Simulation summary

| Crystal | Case | Method | Remark | Dopant-induced energy shift of the lowest level arising from conduction-band-edge splitting in the majority-spin channel [eV] | Lowest majority-spin CBM sublevel spectral weight [%] | Doping-induced conduction band edge shift ΔEc for the second split level from the bottom (majority spin) [eV] | Percentage spectral weight of the second-lowest split CBM level, majority-spin channel [%] |
|---|---|---|---|---|---|---|---|
| thallium-doped 3C-SiC (F-43m) with [Tl_C] = 7.6×10²⁰ cm⁻³ (1.56% of that sublattice) | periodically repeated neutral dopants, lattice constants fixed at the undoped r2SCAN values, no SOC | r2SCAN | not checked against measurements; its carriers are neither clearly free nor bound | -0.211 | 31 | 0.093 | 65 |